Computed values

crystal  symmetry  system  theory  result
ZrSnPtSe6  P3m1  -  rev-vdW-DF2  volume 24.0 Å³ per atom
Cs2PbHgCl6  Fm-3m  -2.4% [111] uniaxial strain  GGA-PBEsol  hole mass (harmonic mean over directions) 0.445 m_e; energy relative to the unstrained cell 1.243 meV/atom; uniaxial stress, positive in tension -0.463 GPa
ZrMnGe  I4/mmm  +1.5% [001] uniaxial strain  GGA-PBEsol  net magnetic moment 0.60 μB per atom
MnFePtNi  Pmmm  under an applied pressure of 3 GPa  TPSS  density of states within about 0.4 eV of the Fermi level 0.808 states/eV per atom; largest spin moment on one atom 3.216 μB
BaLa2O4  Cmcm  +1.5% uniaxial strain along [100]  r²SCAN  longest distance from La to its first shell of neighbours 2.577 Å; mean transverse strain -0.362 %
PdAu2Al4  R-3m  -  SevenNet-l3i5 (machine-learned potential)  formation energy -0.46 eV per atom
Li4Sr4As3P  Pm  under an applied pressure of 2 GPa  HSE  mean electron effective mass 0.46 electron masses
NbW2MoS8  P3m1  -  rVV10  volume 18.9 Å³ per atom